{"formula": "otherwise H-covered Si(001)-2×1, calculated in a cell of four dimers", "case": "reaction Cl* + H* → HCl(g) (recombinative desorption) at neighbouring atoms of two dimers in one row (Si-Cl and Si-H), A = 1.18 nm² per surface cell", "xc": "r²SCAN+rVV10", "change in zero-point energy on reaction to the separated products [eV]": -0.08}